## HfO2 (space group Pca21)
PET-OMat-S+D3(BJ) (machine-learned potential) results
total energy relative to the CaF₂-type structure: -52.22 meV/atom

## t-zirconia
PBEsol results
total energy relative to the CaF₂-type structure: -21.98 meV/atom